Calculated properties

compound  case  theory  remark  result
gaseous Al(OH)(Me-amd)2  name: bis(N,N'-dimethylacetamidinato)(hydroxo)aluminium  binary-encounter-Bethe (BEB) theory on Hartree-Fock orbitals with an ωB97M-V threshold  not checked against measurements  Maxwellian electron-impact ionization rate coefficient at T<sub>e</sub> = 2 eV 1.3e-15 m³/s; Maxwellian electron-impact ionization rate coefficient at T<sub>e</sub> = 3 eV 7.8e-15 m³/s; Maxwellian electron-impact ionization rate coefficient at T<sub>e</sub> = 5 eV 4.3e-14 m³/s; Maxwellian electron-impact ionization rate coefficient at T<sub>e</sub> = 10 eV 2.2e-13 m³/s
gaseous FeF(CO)4  name: tetracarbonylfluoroiron  binary-encounter-Bethe (BEB) theory on G0W0 levels//ωB97X-D3(BJ)  not checked against measurements  Maxwellian electron-impact ionization rate coefficient at T<sub>e</sub> = 2 eV 3e-16 m³/s; Maxwellian electron-impact ionization rate coefficient at T<sub>e</sub> = 3 eV 2.3e-15 m³/s; Maxwellian electron-impact ionization rate coefficient at T<sub>e</sub> = 5 eV 1.5e-14 m³/s; Maxwellian electron-impact ionization rate coefficient at T<sub>e</sub> = 10 eV 9e-14 m³/s
gaseous Al(C5Me5)  name: (pentamethylcyclopentadienyl)aluminium  binary-encounter-Bethe (BEB) theory on G0W0 levels//ωB97X-D3(BJ)  not checked against measurements  Maxwellian electron-impact ionization rate coefficient at T<sub>e</sub> = 2 eV 2e-15 m³/s; Maxwellian electron-impact ionization rate coefficient at T<sub>e</sub> = 3 eV 1.1e-14 m³/s; Maxwellian electron-impact ionization rate coefficient at T<sub>e</sub> = 5 eV 5.6e-14 m³/s; Maxwellian electron-impact ionization rate coefficient at T<sub>e</sub> = 10 eV 2.4e-13 m³/s
gaseous FeCl(CO)4  name: tetracarbonylchloroiron  binary-encounter-Bethe (BEB) theory on Hartree-Fock orbitals with an ωB97M-V threshold  not checked against measurements  Maxwellian electron-impact ionization rate coefficient at T<sub>e</sub> = 2 eV 3.5e-16 m³/s; Maxwellian electron-impact ionization rate coefficient at T<sub>e</sub> = 3 eV 2.5e-15 m³/s
gaseous HfF4(PH3)  name: tetrafluoro(phosphine)hafnium  binary-encounter-Bethe (BEB) theory on G0W0 levels//ωB97X-D3(BJ)  not checked against measurements  Maxwellian electron-impact ionization rate coefficient at T<sub>e</sub> = 2 eV 7.4e-17 m³/s; Maxwellian electron-impact ionization rate coefficient at T<sub>e</sub> = 3 eV 9.8e-16 m³/s; Maxwellian electron-impact ionization rate coefficient at T<sub>e</sub> = 5 eV 9.4e-15 m³/s; Maxwellian electron-impact ionization rate coefficient at T<sub>e</sub> = 10 eV 6.4e-14 m³/s
gaseous HfCl(NH2)2  name: diamidochlorohafnium  binary-encounter-Bethe (BEB) theory on G0W0 levels//ωB97X-D3(BJ)  not checked against measurements  Maxwellian electron-impact ionization rate coefficient at T<sub>e</sub> = 2 eV 1.1e-15 m³/s; Maxwellian electron-impact ionization rate coefficient at T<sub>e</sub> = 3 eV 5.8e-15 m³/s; Maxwellian electron-impact ionization rate coefficient at T<sub>e</sub> = 5 eV 2.8e-14 m³/s; Maxwellian electron-impact ionization rate coefficient at T<sub>e</sub> = 10 eV 1.2e-13 m³/s
gaseous SbCl3(thf)  name: trichloro(tetrahydrofuran)antimony  binary-encounter-Bethe (BEB) theory on G0W0 levels//ωB97X-D3(BJ)  not checked against measurements  Maxwellian electron-impact ionization rate coefficient at T<sub>e</sub> = 2 eV 5.7e-16 m³/s; Maxwellian electron-impact ionization rate coefficient at T<sub>e</sub> = 3 eV 5.2e-15 m³/s; Maxwellian electron-impact ionization rate coefficient at T<sub>e</sub> = 5 eV 3.6e-14 m³/s; Maxwellian electron-impact ionization rate coefficient at T<sub>e</sub> = 10 eV 1.9e-13 m³/s
gaseous AlMe2(hmds)  name: (bis(trimethylsilyl)amido)dimethylaluminium  binary-encounter-Bethe (BEB) theory on Hartree-Fock orbitals with an ωB97M-V threshold  not checked against measurements  Maxwellian electron-impact ionization rate coefficient at T<sub>e</sub> = 2 eV 6.8e-16 m³/s; Maxwellian electron-impact ionization rate coefficient at T<sub>e</sub> = 3 eV 5.8e-15 m³/s; Maxwellian electron-impact ionization rate coefficient at T<sub>e</sub> = 5 eV 4.1e-14 m³/s; Maxwellian electron-impact ionization rate coefficient at T<sub>e</sub> = 10 eV 2.3e-13 m³/s
gaseous AlMe3(py)  name: trimethyl(pyridine)aluminium  binary-encounter-Bethe (BEB) theory on G0W0 levels//ωB97X-D3(BJ)  not checked against measurements  Maxwellian electron-impact ionization rate coefficient at T<sub>e</sub> = 2 eV 8.3e-16 m³/s; Maxwellian electron-impact ionization rate coefficient at T<sub>e</sub> = 3 eV 6.3e-15 m³/s; Maxwellian electron-impact ionization rate coefficient at T<sub>e</sub> = 5 eV 3.9e-14 m³/s; Maxwellian electron-impact ionization rate coefficient at T<sub>e</sub> = 10 eV 1.9e-13 m³/s
gaseous Ta(NtBu)Cl3  name: (tert-butylimido)trichlorotantalum  binary-encounter-Bethe (BEB) theory on G0W0 levels//ωB97X-D3(BJ)  not checked against measurements  Maxwellian electron-impact ionization rate coefficient at T<sub>e</sub> = 2 eV 5.1e-16 m³/s; Maxwellian electron-impact ionization rate coefficient at T<sub>e</sub> = 3 eV 4.9e-15 m³/s; Maxwellian electron-impact ionization rate coefficient at T<sub>e</sub> = 5 eV 3.5e-14 m³/s; Maxwellian electron-impact ionization rate coefficient at T<sub>e</sub> = 10 eV 1.9e-13 m³/s
gaseous SiN  name: silicon mononitride  binary-encounter-Bethe (BEB) theory on Hartree-Fock orbitals with an ωB97M-V threshold  not checked against measurements  Maxwellian electron-impact ionization rate coefficient at T<sub>e</sub> = 2 eV 1.7e-16 m³/s
gaseous InMe2(hfac)  name: (hexafluoroacetylacetonato)dimethylindium  binary-encounter-Bethe (BEB) theory on G0W0 levels//ωB97X-D3(BJ)  not checked against measurements  Maxwellian electron-impact ionization rate coefficient at T<sub>e</sub> = 2 eV 3.6e-16 m³/s; Maxwellian electron-impact ionization rate coefficient at T<sub>e</sub> = 3 eV 3.3e-15 m³/s; Maxwellian electron-impact ionization rate coefficient at T<sub>e</sub> = 5 eV 2.5e-14 m³/s; Maxwellian electron-impact ionization rate coefficient at T<sub>e</sub> = 10 eV 1.5e-13 m³/s